Computed values

HSE06 on r²SCAN geometries gives an O atom (bonded to 1 In and 2 Ga; 3.38 Å from the defect) at an O vacancy (charge 0; the missing O was bonded to 2 Ga and 1 Zn; nearest metals Ga at 1.6 Å, Zn at 1.7 Å, Ga at 2.2 Å, Ga at 2.6 Å and In at 3.3 Å) in amorphous 1:4:1 indium-gallium-zinc oxide (remark: such values missed their lab check; a learned potential made the glass) a quadrupole coupling C_Q of ¹⁷O of 5.20 MHz. HSE06 on r²SCAN geometries gives an O atom (bonded to 1 Ga and 2 Zn; 2.95 Å from the defect) at interstitial H (charge -1; as H on metal; nearest metals Zn at 1.6 Å, Zn at 1.6 Å, Ga at 2.7 Å, Ga at 3.0 Å and Ga at 3.4 Å) in Ga-Zn-O in the amorphous phase (Ga:Zn at. ratio 1:1) (remark: such values missed their lab check; a learned potential made the glass; usually not the lowest form at this charge; includes a lasting rearrangement of the glass) a quadrupole coupling C_Q of ¹⁷O of 5.50 MHz. LAK on r²SCAN geometries predicts that an O atom (bonded to 3 Ga; 3.52 Å from the defect) at an O vacancy (charge +2; the missing O was bonded to 2 Ga and 1 Zn; nearest metals Ga at 1.9 Å, Ga at 2.1 Å, Zn at 2.5 Å, Ga at 3.4 Å and Ga at 3.5 Å) in Ga-Zn-O in the amorphous phase (Ga:Zn at. ratio 2:1) (remark: such values missed their lab check; a learned potential made the glass) has a quadrupole coupling C_Q of ¹⁷O of 4.88 MHz. LAK on r²SCAN geometries gives an O atom (bonded to 1 In and 2 Ga; 3.09 Å from the defect) at an O vacancy (charge 0; the missing O was bonded to 1 In and 2 Ga; nearest metals Ga at 1.7 Å, In at 1.8 Å, Ga at 2.4 Å, Ga at 3.4 Å and Ga at 3.4 Å) in In-Ga-O in the amorphous phase (In:Ga at. ratio 1:2) (remark: such values missed their lab check; a learned potential made the glass; it may ionize in a larger cell) a quadrupole coupling C_Q of ¹⁷O of -4.03 MHz.